Simulation summary

rock-salt MgO(100) with a monoclinic TiO(201̄) overlayer was studied in r2SCAN+rVV10, where its smallest cross-interface atomic separation equals 2.02 angstrom and its interface dipole (ID) equals 1.83 eV. cubic ZnS(110) with a hexagonal LaZn₅(0001) overlayer was studied in r2SCAN+rVV10, where its smallest cross-interface atomic separation equals 2.30 angstrom and its interface dipole (ID) equals -0.143 eV. hexagonal AlN(101̄0) with an orthorhombic Cu₃Sn(001) overlayer, coincidence cell 2 was studied in r2SCAN+rVV10, where its smallest cross-interface atomic separation equals 1.98 angstrom and its interface dipole (ID) equals 0.519 eV. rhombohedral Al₂O₃(011̄2) with a delafossite PtCoO₂(0001) overlayer, coincidence cell 3 was studied in r2SCAN+rVV10, where its smallest cross-interface atomic separation equals 2.07 angstrom and its interface dipole (ID) equals 0.269 eV. Fd-3m ScNi2(100) on P63mc AlN(10-10) was studied in r2SCAN+rVV10, where its smallest cross-interface atomic separation equals 2.07 angstrom and its interface dipole (ID) equals -0.557 eV. Within r2SCAN+rVV10, Pm-3m ScPd3(100) on F-43m GaN(100), fit 2 is found to have a smallest cross-interface atomic separation of 1.98 angstrom and an interface dipole (ID) of -3.32 eV. Within r2SCAN+rVV10, Fm-3m Al(110) on F-43m ZnS(110) is found to have a smallest cross-interface atomic separation of 2.31 angstrom and an interface dipole (ID) of -0.387 eV. cubic BeS(100) with a tetragonal HfSiS(001) overlayer was studied in r2SCAN+rVV10, where its smallest cross-interface atomic separation equals 2.27 angstrom and its interface dipole (ID) equals -0.410 eV. Within r2SCAN+rVV10, perovskite CaSnO₃(100) with a cubic ZrMo₂(110) overlayer is found to have a smallest cross-interface atomic separation of 2.03 angstrom and an interface dipole (ID) of 0.107 eV. hexagonal GaN(0001)A with a hexagonal Sm(0001) overlayer was studied in r2SCAN+rVV10, where its smallest cross-interface atomic separation equals 2.16 angstrom and its interface dipole (ID) equals -2.26 eV. P-6m2 ZrTe(10-10) on F-43m ZnS(110), fit 2 was studied in r2SCAN+rVV10, where its smallest cross-interface atomic separation equals 2.70 angstrom and its interface dipole (ID) equals -0.317 eV. Within r2SCAN+rVV10, fluorite-type HgF₂(111) with a hexagonal NbSe₂(0001) overlayer is found to have a smallest cross-interface atomic separation of 2.87 angstrom and an interface dipole (ID) of -0.843 eV. cubic MgAl₂O₄(110) with an α-Al(110) overlayer was studied in r2SCAN+rVV10, where its smallest cross-interface atomic separation equals 1.75 angstrom and its interface dipole (ID) equals 0.620 eV. P42/mnm RuO2(110) on Fm-3m CaO(100), fit 2 was studied in r2SCAN+rVV10, where its smallest cross-interface atomic separation equals 2.36 angstrom and its interface dipole (ID) equals 1.37 eV. Within r2SCAN+rVV10, 4H SiC(0001)B with a hexagonal Ti(0001) overlayer, coincidence cell 4 is found to have a smallest cross-interface atomic separation of 2.24 angstrom and an interface dipole (ID) of -1.14 eV. rock-salt MgO(100) with a cubic LaPd₃(100) overlayer was studied in r2SCAN+rVV10, where its smallest cross-interface atomic separation equals 2.38 angstrom and its interface dipole (ID) equals 1.53 eV.